rutile SnO2 (P42/mnm), vanadium (V, which isn't a vacancy) on Sn's site, in its lowest form at each charge; DD-r²SCAN (remark: the supercell may bias an open shell's anisotropy; not checked against measurements); slope of the formation energy with tensile biaxial strain in the (001) plane (charge 0) 114 meV/%; slope of the formation energy with tensile strain under uniaxial stress along [100] (charge 0) 23 meV/%
sinoite (N₂OSi₂), Sc atom occupying a Si lattice site (Sc_Si), in its lowest form at each charge; DD-r²SCAN (remark: the supercell may bias an open shell's anisotropy; not checked against measurements); slope of the formation energy with tensile biaxial strain in the (001) plane (charge +1, Fermi level at the valence band top) -152 meV/%; slope of the formation energy with tensile strain under uniaxial stress along [100] (charge +1, Fermi level at the valence band top) -108 meV/%